{"formula": "clean (111) surface of copper", "case": "reaction HfCl4 → HfCl3* + Cl* at a full inhibitor layer of butylamine (bound by BuNH2 → C4H10N* + ½ H2; 6.1 per nm²), surface cell area 1.48 nm²", "xc": "optB88-vdW//r²SCAN+rVV10", "remark": "not checked against measurements; a product has no bond to the surface, and might desorb; includes a rearrangement of the surface; the inhibitors move aside, over an unknown barrier", "reaction energy from the separated reactants to the adsorbed products [eV]": -0.99}
{"formula": "gas-phase reaction Ni(Me-amd)2 → Ni(CH3NCNCH3)(Me-amd) + CH3", "case": "Me-amd: N,N'-dimethylacetamidinate", "xc": "a collision-limit estimate on ωB97M-V//PBE0-D3(BJ) with Lindemann falloff", "remark": "not checked against measurements", "lg(k_upper / s⁻¹) at 300 °C, 100 Pa of N2": -10.7}
{"formula": "acac/Rh(211)", "case": "1.78 nm² cell, acac: acetylacetonate", "xc": "r²SCAN+rVV10//rev-vdW-DF2", "remark": "not checked against measurements; the slab's lower magnetic state isn't used", "Ē_f per adsorbate (θ = 3.9 nm⁻², zero of energy: CH4(g), H2O(g), H2(g)) [eV]": 5.03}
{"formula": "the gas-phase ligand exchange Ru(C2H5)Cp(CO)2 + Al(CH3)3 → Ru(CH3)Cp(CO)2 + Al(C2H5)(CH3)2", "xc": "PW6B95-D3(BJ)//ωB97X-D3(BJ)", "remark": "not checked against measurements; a lower saddle may exist", "singlet TS enthalpy at 298 K with respect to the isolated reactants (step 2 of 2) [kJ/mol]": 119.0}
{"formula": "4H-SiC", "sg": "P63mc", "case": "Mg on Si's site next to interstitial H, 4H polytype, charge 0, spin 1/2, on the quasi-cubic site of Si, about C1 symmetry, nucleus: C with 4 Si at 1.88 to 1.90 Å, 2.84 Å from the atom with the most spin", "xc": "PBEsol on HSE06 geometries", "carbon-13 contact hyperfine coupling [MHz]": 7.69, "dipolar ¹³C hyperfine coupling constant T (A∥ = a_iso + 2T) [MHz]": 9.53, "net spin within the atom's Voronoi cell [electrons]": 0.086}
{"formula": "reaction IrO(Cp)* → IrO* + (Cp)* on Ir(211)", "xc": "harmonic transition-state theory on rev-vdW-DF2", "remark": "this method missed its lab check on barriers; no saddle, as the path falls straight to the products", "log10 of the forward rate constant in s⁻¹ at 200 °C": 13.0, "log10 of the forward rate constant in s⁻¹ at 300 °C": 13.1, "log10 of the forward rate constant in s⁻¹ at 400 °C": 13.1, "log10 of the backward rate constant in site⁻¹ s⁻¹ at 300 °C and unit coverages": 3.9}
{"formula": "Zr-doped o-HfO2 (Pca2₁) at 25% of the cation sites, with the dopants layered in successive adjacent cation planes perpendicular to b", "case": "at zero stress, Hf24Zr8O64 supercell without domain walls, tensor axes: 1 long axis, 3 along P (P = 0 in fluorite)", "xc": "DFT-LDA", "remark": "not checked against measurements", "piezoelectric tensor element e33 [C m⁻²]": -1.55, "piezoelectric tensor element e31 [C m⁻²]": -1.25, "piezoelectric tensor element e32 [C m⁻²]": -1.44, "piezoelectric tensor element e15 [C m⁻²]": -0.17, "piezoelectric tensor element e24 [C m⁻²]": 0.72}
{"formula": "tetragonal PbTiO3", "sg": "P4mm", "case": "Y on Ti's site", "xc": "DD-RSH-CAM", "remark": "this charge state isn't settled", "nearest-neighbour Y–O distance, charge state +1 [Å]": 2.15, "magnitude of the Y displacement from its lattice site for defect charge +1 [Å]": 0.07, "nearest-neighbour Y–O distance, charge state 0 [Å]": 2.17, "magnitude of the Y displacement from its lattice site for defect charge 0 [Å]": 0.02, "nearest-neighbour Y–O distance, charge state -1 [Å]": 2.10, "magnitude of the Y displacement from its lattice site for defect charge -1 [Å]": 0.10}
{"formula": "oxygen vacancy with incorporated hydrogen near the interface between amorphous HfO2 and the amorphous In2O3 beneath it", "case": "at a depth of 5.4 Å in amorphous HfO2 from interface 1", "xc": "r²SCAN", "remark": "one site in one model; the passivant doesn't stay bonded at the defect; this method missed its lab check", "r(O-H) at charge +3 [Å]": 0.974, "harmonic O-H bond-stretching frequency, q = +3 [cm-1]": 3599, "anharmonically corrected O-H stretching frequency, q = +3 [cm-1]": 3411, "harmonic O-D stretch wavenumber at charge state +3 [cm-1]": 2620, "anharmonic O-deuterium stretching vibrational frequency in the +3 charge state [cm-1]": 2520}
{"formula": "SiMe3Cl adsorbed on fluorinated monoclinic ZrO2(-111), with 18.0 F per nm²", "case": "0.75 intact molecules per nm²", "xc": "ωB97M-V//r²SCAN+rVV10", "remark": "not checked against measurements; the surface is metastable, as it has a lower form; a bond of the surface opens", "adsorbate binding energy E_b (more negative = stronger binding) [eV]": -0.70}
{"formula": "orthorhombic Pca2_1 HfO2 with Gd and Ce on 6.25% and 3.12% of the cation sites and compensating V_O on 1.56% of the O sites", "case": "cell and ions relaxed to zero stress, single Hf29Gd2CeO63 SQS cell", "xc": "HSE", "remark": "not checked against measurements", "arithmetic mean of the Voigt and Reuss bulk moduli [GPa]": 208, "Hill-averaged shear modulus [GPa]": 104}
{"formula": "wurtzite-structure AlN containing 16.7 at.% beryllium and 16.7 at.% hafnium relative to total cations", "case": "cell and ions relaxed to zero stress, single Al32Be8Hf8N48 SQS cell", "xc": "r²SCAN+rVV10", "mean in-plane Born effective charge of Al (plane normal to c) [e]": 2.61, "average Born effective charge of Al along the c axis [e]": 2.77, "mean in-plane Born effective charge of Be (plane normal to c) [e]": 1.85, "average Born effective charge of Be along the c axis [e]": 1.88, "mean in-plane Born effective charge of Hf (plane normal to c) [e]": 3.57, "average Born effective charge of Hf along the c axis [e]": 4.26}
{"formula": "pristine wurtzite ZnO(10-10)", "case": "reaction Zn(tfac)* + Htfac(g) → Zn(tfac)2* + H* (on O) (tfac = trifluoroacetylacetonate) at a top Zn atom (originally bonded to 3 O), 1.34 nm² supercell", "xc": "rev-vdW-DF2//r²SCAN+rVV10", "remark": "not checked against measurements; a state may be metastable; crowded by its periodic images", "ligand-uptake reaction energy [eV]": -1.35}
{"formula": "electron-attachment-induced cleavage of vapor-phase ClCO into neutral CCl and the atomic oxygen anion", "xc": "B2GP-PLYP-D3(BJ)//ωB97X-D3(BJ)", "remark": "not checked against measurements", "thermodynamic energy threshold E_thr at 0 K [eV]": 5.85}
{"formula": "MoO(HCl)NCl2 bound to the (001) face of β-Mo2N terminated by both molybdenum and nitrogen", "xc": "rev-vdW-DF2", "remark": "some starts fell apart, so it may be short-lived", "net QTAIM charge on the adsorbate [e]": -1.63, "work function change upon adsorption at one adsorbate per 1.08 nm² [eV]": 0.59, "top harmonic vibrational frequency of the adsorbed species [cm-1]": 2583}
{"formula": "free-standing Hf0.5Zr0.5O2 slab (parent phase: monoclinic P21/c, orientation: (110), cation layers: 8)", "case": "alternating planes of hafnium and zirconium, 2 by 1 cell, pristine surfaces", "xc": "r²SCAN+rVV10", "remark": "the same calculation in HSE06 missed its lab check; the k-mesh can miss a band edge", "ionization energy from the bulk VBM at the surface with the higher vacuum level [eV]": 6.16, "ionisation energy from the bulk band edge (face with the lower vacuum level) [eV]": 6.11}
{"formula": "CN adsorbed on the Mo(110) surface", "xc": "rev-vdW-DF2", "net QTAIM charge on the adsorbate [e]": -1.36, "work function change upon adsorption at one adsorbate per 1.12 nm² [eV]": 0.07, "top harmonic vibrational frequency of the adsorbed species [cm-1]": 1318}
{"formula": "fluorinated α-Al2O3(0001), with 15.3 F per nm²", "case": "ligand transfer F* + BBr3 → Br* + BFBr2, which hands Br to a top Al atom (originally bonded to 3 O and 3 F), 1.37 nm² cell", "xc": "r²SCAN+rVV10", "ΔE_ZPE for the barrier measured from the adsorbed state [eV]": -0.02, "zero-point correction to the apparent activation barrier, measured from the separated reactants [eV]": -0.01, "zero-point energy correction to the pre-reaction adsorption energy [eV]": 0.01}
{"formula": "bare Co(0001)", "case": "reaction MoF6 → MoF5* + F*, 0.84 nm² cell, gas at 10 Pa", "xc": "transition-state theory on r²SCAN+rVV10", "remark": "this method missed its lab check on sticking probabilities; other bonds change too; the product can fall back, so it assumes a further step that takes 1 s", "log10 of the net rate per site in s⁻¹ at 150 °C, ignoring competing reactions": 4.2, "log10 of the net rate per site in s⁻¹ at 250 °C, ignoring competing reactions": 3.7, "log10 of the net rate per site in s⁻¹ at 350 °C, ignoring competing reactions": 3.0, "log10 of the net rate per site in s⁻¹ at 450 °C, ignoring competing reactions": 2.4}
{"formula": "orthorhombic KHg2", "sg": "No. 74", "case": "r2SCAN-relaxed structure, a < b < c", "xc": "PBEsol + Boltzmann transport with a constant mean free path", "remark": "the same calculation in r2SCAN missed its lab check", "Hall carrier concentration n_H at 295 K (from the magnitude of the mean R_H) [×10²² cm⁻³]": 2.54, "Hall mobility at 295 K divided by the mean free path in nm [cm²/(V s)]": 1.37}
{"formula": "amorphous InGaZnO4 quenched at 270 K/ps", "case": "Ga atom (bonded to 4 O; 3.61 Å from the defect) at an O vacancy holding two H (charge +2; as one H on metal and a hydroxyl; the missing O was bonded to 2 In and 2 Ga; nearest metals Ga at 1.8 Å, In at 2.0 Å, Ga at 2.4 Å, In at 2.6 Å and In at 3.7 Å)", "xc": "HSE06 on r²SCAN geometries", "remark": "such values missed their lab check; a learned potential made the glass", "quadrupole interaction constant C_Q of the ⁷¹Ga nucleus [MHz]": 18.9}
{"formula": "oxygen vacancy with incorporated hydrogen near the interface between amorphous HfO2 and the amorphous InGaZnO4 beneath it", "case": "at a depth of 5.7 Å in amorphous HfO2 from interface 1", "xc": "r²SCAN", "remark": "one site in one model; one charge is only metastable; the passivant doesn't stay bonded at the defect; includes a wider rearrangement of the stack; the same calculation in HSE06 missed its lab check", "(+3/+1) charge transition level above the VBM of amorphous InGaZnO4 [eV]": 2.60}
{"formula": "water-solvated PO(OH)2-OSi(OH)3", "case": "starting structure, before any attack on the bond at the dash", "xc": "B3LYP-D4/C-PCM", "d(P–O) for the bond to the leaving group [Å]": 1.571}
{"formula": "Hf(cyclo[CCHCHCHCH]) adsorbed on Si-terminated HfSi(210) (axes b < c < a)", "xc": "rev-vdW-DF2", "net QTAIM charge on the adsorbate [e]": -0.49, "work function change upon adsorption at one adsorbate per 1.07 nm² [eV]": -0.82, "top harmonic vibrational frequency of the adsorbed species [cm-1]": 3132}